DFT results

PBE0-D3(BJ)//ωB97X-D3(BJ) gives gas-phase dissociative attachment (e + SbH₂(SiH₃) → SiH₃ + SbH₂⁻) (remark: not checked against measurements) a thermochemical threshold energy at 0 K of 1.14 eV.

r2SCAN predicts that tetragonal (P42/nmc) HfO2 with Sc on 6.25% of the cation sites and compensating vacancies on 1.56% of the O sites (clamped to the polar phase's (111) plane at -1% biaxial strain, in its own lowest orientation, one quasi-random Hf30Sc2O63 cell) (remark: not checked against measurements; the tetragonal cell is distorted, and is tetragonal only on average) has a mean optical permittivity of 4.68.

PBEsol gives an iridium vacancy on the (111) face of fcc iridium (bulk-truncated surface, enlarged supercell with 150 sites) (remark: the same calculation in r2SCAN missed its lab check on pure metals' adatoms) a migration barrier of 2.16 eV.

ωB97M-V/C-PCM//B3LYP-D4 predicts that the aqueous cleavage of the Si-N bond of Si(OH)3-NHSiH3 (a cluster model of silicon nitride) by water (helped by NH4⁺) (extra explicit waters: 3, etchant: 1 M, mechanism: associative) (remark: this method missed its lab check; the change with temperature is unreliable; ωB97M-V's Si-N barriers are far below those from measured etch rates) has a log10 of the Eyring rate per bond in s⁻¹ (80 °C, 1 mol/L of etchant) of 0.0.

rev-vdW-DF2 gives the elementary step CH₂CNCH₂* + * → CH₂CNCH* + H* on RuAl(100) with Al termination (remark: this method missed its lab check; the barrier may be too low, as DFT didn't follow the whole path) an activation barrier from the adsorbed reactant of 1.79 eV.

transition-state theory on ωB97M-V//PBE0-D3(BJ) predicts that the gas-phase reaction WHF5 → WF4 + HF (remark: not checked against measurements) has a log10 of the high-pressure rate constant in s⁻¹ (200 °C) of -1.6, a log10 of the high-pressure rate constant in s⁻¹ (300 °C) of 1.1 and a log10 of the high-pressure rate constant in s⁻¹ (400 °C) of 3.0.

ωB97M-V//ωB97X-D3(BJ) gives dissociative ionization of gaseous BH₃(AsH₃) by electron impact to give BH₃ + AsH₃⁺ + 2 e⁻ (remark: not checked against measurements) a thermochemical threshold energy at 0 K of 10.32 eV.

HSE06 gives Nb(Hf)–V(O) in m-hafnia (O site with 3 Hf ligands, mean bond length 2.08 Å, net spin moment 0 μB when the charge is +3 and 1 μB when it is +2) (remark: the pair isn't bound at some charges) a transition level above valence band (+3/+2) of 3.07 eV and a transition level below conduction band (+3/+2) of 2.65 eV.

transition-state theory on ωB97M-V//r2SCAN+rVV10 predicts that the reaction Si-H* + AsH3 → Si-AsH2* + H2 on hydrogen-terminated silicon (110) surface with one H atom on each topmost Si (surface cell area 1.25 nm², p = 10 Pa) (remark: r2SCAN+rVV10 missed its lab check on sticking probabilities) has a log10 of the net rate per site in s⁻¹, ignoring competing reactions (150 °C) of -25.3, a log10 of the net rate per site in s⁻¹, ignoring competing reactions (250 °C) of -20.1, a log10 of the net rate per site in s⁻¹, ignoring competing reactions (350 °C) of -16.5 and a log10 of the net rate per site in s⁻¹, ignoring competing reactions (450 °C) of -14.0.

RPBE predicts that a 4-atom Pt cluster on Co(0001) (unreacted with the surface) (remark: the same calculation in r2SCAN+rVV10 missed its lab check; a larger cell may hold a lower, longer shape) has an energy of the heaped or upright form less the flat-lying form of 1.05 eV.

r2SCAN gives an In atom (bonded to 6 O; 3.60 Å from the defect) at an O vacancy (charge 0; the missing O was bonded to 1 In and 2 Ga; nearest metals Ga at 1.6 Å, In at 1.6 Å, Ga at 2.7 Å, Ga at 3.0 Å and In at 3.2 Å) in a-InGaO (In:Ga = 1:1) (remark: not checked against measurements; a learned potential made the glass; with the core hole its sign may differ) an initial-state In 1s binding-energy shift (relative to its element's mean in the defect-free film) of -0.44 eV and an initial-state In 1s binding-energy shift (relative to the same atom without the defect) of -0.21 eV.

r2SCAN-D4/SMD//B3LYP-D4 gives the aqueous cleavage of the Ge-O bond of GeH3-OH by HF2⁻ (3 further explicit waters, etchant at 1 mol/L, an alternative to the lowest path found, associative path) (remark: this method missed its lab check; rough, as a constrained structure stands in for a saddle) a Gibbs energy barrier at 25 °C (largest rise from the reactants or any minimum reached first) of 64.0 kJ/mol.